Computed values

PET-MAD-S 1.6 (machine-learned potential) predicts that La2I3Br3 in P-6, #174 has an elastic constant C44 of 22.29 GPa. HSE06@PBE predicts that InAlO3 in R3c, #161 (+1% (10-10) biaxial strain) has a calculated band gap of 3.74 eV. PBEsol gives K2Na2OI2 in I4/mmm, #139 (+3.6% (001) biaxial strain) a mean in-plane stress, positive in tension of 0.908 GPa. rev-vdW-DF2 gives Ge2BiSbTe5 in R3m, #160 an energy of formation of -0.12 eV/atom.